DFT results

Within HSE06 on r²SCAN geometries, a Ga atom (bonded to 4 O; 3.90 Å from the defect) at interstitial H (charge -1; as a hydroxyl; nearest metals Zn at 2.5 Å, Zn at 2.6 Å, Ga at 2.7 Å, Zn at 2.8 Å and Ga at 3.2 Å) in amorphous InGaZnO4 quenched at 3 K/ps (remark: such values missed their lab check; a learned potential made the glass; metals trap two of the electrons, and in HSE06 such forms are almost never as stable as charge +1; includes a lasting rearrangement of the glass) is found to have a ⁷¹Ga quadrupolar coupling constant C_Q of 16.8 MHz.
An F atom (bonded to B; one of 3 alike) of intact adsorbed BF3 on (101) face of alpha-cristobalite SiO2 with 2.4 O-bound trimethylsilyl groups and 2.4 OH groups per square nanometre (adsorbed at an areal density of 0.61/nm²) was studied in HSE06 ΔSCF on r²SCAN+rVV10 geometries (remark: its lab check passed, but had no case like this; one of several forms of this termination), where its F 1s core-electron binding energy (CEBE) from the adsorbate-free substrate's vacuum level on a scale anchored to one measured line equals 691.55 eV.